First-principles data

formula, symmetry, system, functional, remark, result
Ta9VMo6, "P4mm, #99", middle one of the dopant pairs, HSE06, doubtful: it includes the strain energy of another functional's geometry, pair interaction energy (negative = attractive) -0.028 eV
CaMnF6(001) slab, "Fm-3m, #225", 4.0-Å-thick slab, HSE06, -, net magnetization 0.38 μB/atom
NbVO5, P-1, -, LDA+U, doubtful: it includes the strain energy of another functional's geometry, excess enthalpy over a mechanical mixture of C2/m Nb2O5 and C2/m V2O5 15.86 meV per atom
MgPt2Ga(10-10) slab, "P6_3/mmc, #194", 11.0-Å-thick slab, HISS, -, mean density of states in a window of roughly ±0.2 eV centred on EF 0.305 states/eV per atom
CoNiGe(100) slab, "Pmc2_1, #26", 9.4-Å-thick slab, r2SCAN, -, γ_surf 1.46 J/m²
LuTlPo2, "R-3m, #166", -, mBEEF, -, theoretical E_gap 0.63 eV
Pd6InSb, "P-6m2, #187", "neutral N interstitial, 24 atoms per supercell, pure elements as reference", MACE-MPA-0 (machine-learned potential), -, defect formation energy 2.61 eV
Zr3Ti2Ag(110) slab, "P4/mmm, #123", 4.3-Å-thick slab, r2SCAN+SOC, -, mean density of states in a window of roughly ±0.2 eV centred on EF 1.071 states/eV per atom
Bi5Se8, "F-43m, #216", -, OFR2, doubtful: it includes the strain energy of another functional's geometry, formation energy from the elements -0.29 eV/atom
Fe3In(0001) slab, "P6_3/mmc, #194", 8.4-Å-thick slab, WC, doubtful: it includes the strain energy of another functional's geometry, γ_surf 2.23 J/m²
Ga3Al3PAs5, "Pmm2, #25", "substitutional Si on the Ga site (next to 3 As and 1 P), 1 in every 6 substituted", r2SCAN, doubtful, ΔE_sub 1.77 eV
CaRuO4, I41/amd, -, PBEsol+DMFT, -, largest screened d-shell local moment in the paramagnetic phase 1.244 Bohr magnetons; largest instantaneous d-shell magnetic moment 1.939 Bohr magnetons
MnFe6CoB4, "Cmm2, #35", "neutral Fe vacancy (next to 4 B, 10 Fe and 1 Mn), 36 atoms per supercell, pure elements as reference", WC, doubtful: it includes the strain energy of another functional's geometry, defect formation energy 2.48 eV
CaOBr, -, "substitutional Te on the Br site in a sheet, 1 in every 8 substituted", PBEsol, doubtful: the cell isn't fully relaxed, net μ_spin per cell 0.111 Bohr magnetons; largest on-site spin moment 0.067 Bohr magnetons
Zr2Rh2In, "P4/mbm, #127", "neutral interstitial In, 30-atom host supercell", r2SCAN, -, maximum host-atom displacement 2.572 Å
SrAuBiSe3(110) slab, "P2_1/m, #11", 10.8-Å-thick slab, PET-MAD-S 1.6+D3(BJ) (machine-learned potential), -, γ_surf 0.81 J/m²
IrBi3O7, "Cmcm, #63", -, PBEsol, -, mean density of states in a window of roughly ±0.4 eV centred on EF 0.344 states/eV per atom
tetragonal lanthanum orthovanadate, "I4_1/amd, #141", "substitutional Fe on the vanadium site, 1 in every 6 substituted", PBEsol, -, net μ_spin per cell 3 Bohr magnetons; largest on-site spin moment 1.972 Bohr magnetons
KPbF2Br, "C2/c, #15", "substitutional Rb on the K site, 1 in every 6 substituted", PET-OMAD-S (machine-learned potential), -, ΔE_sub 0.11 eV
KLiS, -, "(100) film, approximately 13 Å thick", PBEsol, -, EA 1.55 eV
MgIn2, "I4/mmm, #139", "substitutional Cd on the Mg site, 1 in every 9 substituted", LDA, -, mean density of states in a window of roughly ±0.4 eV centred on EF 0.424 states/eV per atom
Pd2AuBi(110) slab, "Fm-3m, #225", 7.0-Å-thick slab, r2SCAN, -, average distance from each atom to its closest neighbor 2.798 Å; slab thickness between the outermost nuclei 4.902 Å; minimum nearest-neighbour distance 2.757 Å
Ba2Pd4AuSb3, "P-4m2, #115", "neutral Pd vacancy (site 1 of 3), 30 atoms per supercell, pure elements as reference", r2SCAN, -, defect formation energy 1.07 eV
silver indium diselenide (AgInSe2), "Pna2_1, #33", "(100) surface plane, 7.3-Å-thick slab", r2SCAN+rVV10, -, EA 4.48 eV